Within harmonic transition-state theory on RPBE//rev-vdW-DF2, the reaction Ru(PF3)5* → Ru(PF3)4* + PF3* on Ru(0001) precovered with 5.7 NH per nm² (1.59 nm² cell) (remark: only an estimate, as no saddle converged; may be too fast, as any rise to the separated fragments isn't counted) is found to have a log10 of the reaction probability per collision from the gas (300 °C, if the layer doesn't block it) of -19.4.